a mean-field microkinetic model on r2SCAN+rVV10//rev-vdW-DF2 (worse than guessing on published processes) gives the thermal ALD cycle RhF₆ / purge / CH₃CH(CH₃)OH / purge for Rh on Rh(111) (doses: 10 Pa for 2 s then 100 Pa for 10 s, with 5 s purges) (remark: this model missed its lab check; saturation is unsure, as dense layers rebuild the surface; the slab's lower magnetic state isn't used; no growth of Rh, with solid RhF3 favoured; that may be false, as this functional puts deposition too far uphill) a net per-cycle Rh growth at 100 °C of 0.00 atoms/nm², a net per-cycle Rh growth at 200 °C of 0.00 atoms/nm², a net per-cycle Rh growth at 300 °C of 0.00 atoms/nm² and a net per-cycle Rh growth at 400 °C of 0.00 atoms/nm².
DFT-HSE06 gives Zr on Si's site next to a vacancy of O in α-quartz SiO2 in P3221 (charge -1, spin 1/2, about C1 symmetry, nucleus: O with 2 Si at 1.59 to 1.68 Å, 3.81 Å from the atom with the most spin) a ¹⁷O HFC principal value A_ii (lowest in magnitude) of -14.2 MHz, a principal component of A(¹⁷O) with the second-largest magnitude of -14.9 MHz, an oxygen-17 hyperfine interaction tensor eigenvalue farthest from zero of -19.4 MHz and a core correction A_1c to the ¹⁷O Fermi-contact hyperfine coupling of 0.70 MHz.
ωB97M-V//ωB97X-D3(BJ) predicts that the gas-phase dissociation AlOCl⁺ → AlCl⁺ + O (remark: not checked against measurements) has a dissociation energy at 0 K of 3.61 eV.
DD-RSH-CAM predicts that vanadium incorporated on the Zn sublattice in ZnInGaO₄ (indium gallium zinc oxide) in #160 has a nearest-neighbour distance d_NN of V (neighbour: O), charge +3 of 1.70 Å, a displacement of V from the lattice site in charge state +3 of 0.08 Å, a nearest-neighbour distance d_NN of V (neighbour: O), charge +2 of 1.76 Å, a displacement of V from the lattice site in charge state +2 of 0.12 Å, a nearest-neighbour distance d_NN of V (neighbour: O), charge +1 of 1.91 Å and a displacement of V from the lattice site in charge state +1 of 0.13 Å.